Computed values

crystal, space group, system, functional, result
ClSeSrTl, "R3m, rhombohedral", -, r2SCAN+rVV10, formation energy -1.81 eV atom⁻¹
La₆PS₅(010) surface, "C2/m, monoclinic", La₂S₂ termination above La₂PS, r2SCAN+rVV10, scalar surface stress ½ Tr f (positive if tensile) 1.0 N/m
C₁₂H₁₀Cd₂N₁₆, "P1̄, triclinic", -, r2SCAN+rVV10, χ (monolayer) 3.19 eV; out-of-plane distance between a layer's outermost nuclei 12.23 Å; bulk interlayer spacing 9.53 Å; min. interlayer contact length 2.35 Å
pyrite-type GeN₂(100) surface, -, N termination above Ge, DFT-r2SCAN, occupied surface-state level above the bulk VBM 0.46 eV; energy of the lowest unoccupied surface state below the CBM 0.90 eV; scalar surface stress ½ Tr f (positive if tensile) 3.4 N/m